DFT results

According to HSE06@PBE, a sheet of SbGaSe2Te (remark: doubtful) has an electron affinity of 4.18 eV.
At the r²SCAN level, cubic CaF2 (111) (12.6 Å thin film) shows an electron affinity of 0.89 eV.
At the PBE+D3 level, the (11-20) surface of CaZn2As2 (P-3m1) (4.2 Å film) shows an electron affinity of 3.18 eV.
According to PBE, InAl2NP2 (11-20) (#156) (7.5 Å thin film) has an electron affinity of 4.14 eV.
At the HSE06@PBE level, a two-dimensional structure of CdTeMoO6 (#113) (2 layers thick) shows an electron affinity of 4.33 eV.
According to PBE, YGaO3 (001) (#12) (12.0 Å thin film) has an electron affinity of 4.61 eV.
At the HSEsol level, CuPt-ordered Ga0.5Al0.5As (11-20) (#160) (4.1 Å thin film) shows an electron affinity of 3.52 eV.
According to HSE06, Al2CS (11-20) (#160) (3.4 Å thin film) has an electron affinity of 2.65 eV.
At the HSE06@PBE level, ordered Na0.5Li0.5C (100) (#44) (6.1 Å thin film) shows an electron affinity of 1.40 eV.
According to PBE, a sheet of Ta2Mo2O11 (R-3m) (1 layer) has an electron affinity of 6.06 eV.
According to WC, TiO2 (001) (#62) (9.1 Å thin film) has an electron affinity of 3.85 eV. Measurements on TiO2 (phase not stated) find an electron affinity of 4 eV.
At the PBEsol level, the (100) surface of LiBeAs (P4/nmm) (14.9 Å film) shows an electron affinity of 2.99 eV.
At the WC level, In2AlAs2Sb (100) (#44) (4.3 Å thin film) shows an electron affinity of 3.63 eV.
According to LDA, the (001) surface of pyrite-type RuS2 (Pa-3) (11.2 Å film) has an electron affinity of 4.40 eV.
According to PBEsol, Al2B3P5 (010) (#8) (6.8 Å thin film) has an electron affinity of 4.80 eV.
At the rSCAN level, MgHf2O5 (001) (#63) (5.2 Å thin film) shows an electron affinity of 1.98 eV.